Formula, System, Method, Remark, Total electron impact ionisation cross-section at 200 eV [Å²], Total electron impact ionisation cross-section at 500 eV [Å²], Total electron impact ionisation cross-section at 1000 eV [Å²]
gaseous RuOF4, name: tetrafluorooxoruthenium, binary-encounter-Bethe (BEB) theory on G0W0 levels//ωB97X-D3(BJ), not checked against measurements, 9.60, 6.38, 4.07